Computed values

| crystal | symmetry | system | functional | remark | result |
|---|---|---|---|---|---|
| Sn2SiGe3 | Cm | +1.5% uniaxial strain along [010], other dimensions held | GFN1-xTB (tight binding) | - | E(ε) − E(0) 1.803 meV atom⁻¹; uniaxial stress σ (positive in tension) 1.409 GPa |
| L11 NiCu | R-3m | - | DFT-PBE | - | Fermi-surface average of vF 3.491 10⁵ m/s |
| Ga5P2As2Sb | #44 | - | PET-MAD-S 1.6 (machine-learned potential) | - | lowest ω_opt(Γ) (< 0 if imaginary) 57.37 cm^-1 |
| CrWTaC | #164 | -1.2% uniaxial strain along [0001] | optB88-vdW | - | electronic density of states near the Fermi level (within about 0.2 eV) 0.816 states/eV per atom; E(ε) − E(0) 2.106 meV atom⁻¹; uniaxial stress σ (positive in tension) -4.096 GPa |
| Pt6RhIr | #187 | -3.6% biaxial strain in the (0001) plane, other dimensions held | DFT-r2SCAN | - | calculated E_gap 0.00 eV |
| C14 Fe2Sc | #194 | -1% biaxial strain in the (10-10) plane | DFT-PBE | - | electronic density of states near the Fermi level (within about 0.4 eV) 0.922 states/eV per atom; spin polarization P close to the Fermi level 4.57 %; largest single-site spin moment (m_max) 1.504 Bohr magnetons |
| TaHfC2 | #123 | - | DFT-r2SCAN | - | C13 127.8 GPa; C33 641.6 GPa; C44 201.2 GPa; νH 0.204; longitudinal wave speed cL in a polycrystal 6.587 km/s; shear sound speed (polycrystalline) 4.019 km/s |
| CuPt-ordered AlGaAs2 | #160 | +1.5% uniaxial strain along [0001] | GW (G₀W₀@PBE) | - | calculated direct band gap 1.638 eV |
| MoNbTi2O8 | C2/m | - | DFT-PBEsol | - | unit cell dimension a 9.443 Å; b lattice parameter 5.851 Å; cell length c 4.722 Å; D_calc 5.253 g/cm^3; average nearest-neighbor distance 1.972 Å; β angle of the conventional unit cell 91.40 ° |
| Al5Rh2Ru3 | #123 | +2% biaxial strain in the (100) plane | vdW-DF-cx | doubtful: it includes the strain energy of another functional's geometry | E(ε) − E(0) 9.281 meV atom⁻¹ |
| In4TeSSe2 | - | isolated sheet | DFT-PBEsol | - | unit cell dimension a 4.037 Å; b lattice parameter 6.964 Å; average nearest-neighbor distance 2.623 Å; geometric thickness (center to center of the outermost atoms) 5.566 Å |
| Pb2TiNbO6 | Pmm2 | - | WC | - | calculated E_gap 0.00 eV |